DFT results

r2SCAN, for the best-conducting or the mean polarisation run on LaBaO₂ (No. 141) finished: lowest plasmon energy for the most conductive or the average polarisation = 2.15 eV
r2SCAN, for the best-conducting or the mean polarisation run on CaGaN (P4/nmm) (remark: above a zero of ε1 at 2.27 eV that is too damped to count) finished: lowest plasmon energy for the most conductive or the average polarisation = 12.57 eV
r2SCAN+rVV10, for the best-conducting or the mean polarisation run on Sb₂Te (No. 164) (remark: above a zero of ε1 at 0.86 eV that is too damped to count) finished: lowest plasmon energy for the most conductive or the average polarisation = 16.46 eV
r2SCAN, for the best-conducting or the mean polarisation run on Li₂Si (No. 62) finished: lowest plasmon energy for the most conductive or the average polarisation = 13.78 eV